Simulation summary

When cubic V3W5 (Im-3m, #229) is calculated with N12, the E_form is -0.05 eV per atom.

We ran GGA-PBEsol on KPdS6Br (P312) and found that its E_form is 0.20 eV per atom.

We ran r2SCAN+SOC on tetragonal Ca2LaCu (P4mm, #99) and found that its E_form is -0.02 eV per atom.

We ran HSE06 hybrid DFT on trigonal Na2LaAgI6 (P-3m1, #164) and found that its E_form is -1.31 eV per atom.

We ran r2SCAN meta-GGA on orthorhombic NbRuIrCo (Pmmm, #47) and found that its E_form is -0.31 eV per atom.

We ran BEEF-vdW on Cu2GeSeTe2 (Cmc21) (remark: doubtful: it includes the strain energy of another functional's geometry) and found that its E_form is -0.10 eV per atom.

When BaSiF6 (R-3m) is calculated with PBEsol+D3(BJ) (remark: doubtful: it includes the strain energy of another functional's geometry), the E_form is -3.56 eV per atom. As measured, BaSiF6 (R-3m) has a formation enthalpy of -2894 kJ/mol (298 K).

We ran GGA-PBEsol on Ta3Zr5 (P4/mmm) and found that its E_form is 0.15 eV per atom.

We ran r2SCAN meta-GGA on rhombohedral BaY2Si6 (R-3m, #166) and found that its E_form is -0.41 eV per atom.

When BaSrAg2Ga6 (Amm2) is calculated with HSE06 hybrid DFT, the E_form is -0.38 eV per atom.

We ran vdW-DF2 on cubic BaRaCaSeO6 (F-43m, #216) and found that its E_form is -2.36 eV per atom.

We ran r2SCAN meta-GGA on orthorhombic MgCuO2 (Cmme, #67) and found that its E_form is -1.81 eV per atom.